DFT results

crystal  symmetry  case  method  remark  result
Hf2NbCrC4  R-3m, No. 166  -  DFT-r2SCAN  -  atomic volume 11 Å³/atom
GaCrVO4  Imma, No. 74  -  r2SCAN+U  -  modulus of elasticity in shear 81 GPa; elastic modulus 215 GPa
rubidium lead trichloride (RbPbCl3)  Cm, No. 8  -  r2SCAN+rVV10  -  magnetization M 0.0 μB per atom
Mn2Pd  Cmmm, No. 65  -  DFT-r2SCAN  -  ΔE = E(FM) − E(lowest order, noncollinear included) 159 meV per magnetic atom
CoPb  P4/nmm, No. 129  -  DFT-r2SCAN  the magnetic order is undecided  maximum local moment m_max 1.94 μB; saturation magnetization 0.50 T; spin polarization ratio at the Fermi energy (absolute value) 40 %; E(lowest non-FM order) − E(FM) 0.0 meV per magnetic atom
K2Fe2TiO6  C222_1, No. 20  -  DFT-HSE06  -  calculated min. direct gap 4.56 eV; mass density 2.80 g/cm³; signed distance to the hull of all other phases (positive above) 70 meV per atom
SrMg2In2N4  P4/m, No. 83  -  DFT-r2SCAN  -  formation enthalpy -0.6 eV per atom
W2Fe6C  Cmmm, No. 65  -  DFT-r2SCAN  -  mass density 10.96 g/cm³; E_coh 5.65 eV per atom; density of states at the Fermi level 0.475 per eV per atom
In20As9N11  P21  no spin  r2SCAN+rVV10  -  calculated energy band gap 0.0 eV
cobalt monosilicide (CoSi)  P2_1/c, No. 14  (010) slab, no spin  DFT-r2SCAN  -  surface energy σ 2.0 J m⁻²
Fe2AlC  R-3m, No. 166  double counting: fixed, bands: r2scan, kelvin: 600  r2SCAN+DMFT at 600 K with a fixed double counting  -  magnetic-ion contribution to the states at the poorer edge of the DMFT gap (0 if there is no gap or a wide band sets it) 0.00 %
BaSiF6  R-3m  -  diffusion Monte Carlo on cohesion (with LDA's fixed nodes, against r2SCAN)  -  cohesive energy correction ΔE_coh from diffusion quantum Monte Carlo 0.01 eV per atom
Co3Si  Cmcm, No. 63  -  DFT-r2SCAN  -  magnetization M 0.9 μB per atom
La2MnAlSi2  P-3m1, No. 164  -  DFT-r2SCAN  -  maximum local moment m_max 3.76 μB; saturation magnetization 0.00 T; spin polarization ratio at the Fermi energy (absolute value) 0.00 %; E(lowest non-FM order) − E(FM) -65 meV per magnetic atom
CsFeO2  Pnma, No. 62  -  r2SCAN+U  -  formation enthalpy -1.8 eV per atom
Ta3Mn3C  P4/mmm, No. 123  -  DFT-r2SCAN  -  maximum local moment m_max 1.99 μB; saturation magnetization 0.40 T; spin polarization ratio at the Fermi energy (absolute value) 3 %; E(lowest non-FM order) − E(FM) 84 meV per magnetic atom
Ti2Mo2C3  C2/m  (201) surface  DFT-r2SCAN  -  WF 3.9 eV
HfCo2Bi  Pmma, No. 51  -  r2SCAN+rVV10  -  atomic volume 19 Å³/atom
hexagonal Ge2Sb2Te5  P-3m1  -  r2SCAN+D4  -  atomic volume 31 Å³/atom
ZrTa5C2  P21/m  -  DFT-r2SCAN  -  mass density 13.83 g/cm³; signed distance to the hull of all other phases (positive above) 49 meV per atom; E_coh 8.07 eV per atom; density of states at the Fermi level 0.59 per eV per atom
Fe3GaAl2  Pmmm, No. 47  -  DFT-r2SCAN  -  atomic volume 13 Å³/atom
yttrium zirconate (Y2Zr2O7)  Amm2, No. 38  -  DFT-r2SCAN  -  atomic volume 13 Å³/atom
BaGdO  P4/nmm  -  DFT-r2SCAN  the magnetic order is undecided  maximum local moment m_max 6.89 μB; saturation magnetization 0.00 T; spin polarization ratio at the Fermi energy (absolute value) 0.00 %; E(lowest non-FM order) − E(FM) -14 meV per magnetic atom
(130)-oriented Zr3O surface  Cmc2_1, No. 36  -  DFT-PBEsol  -  surface energy σ 1.9 J m⁻²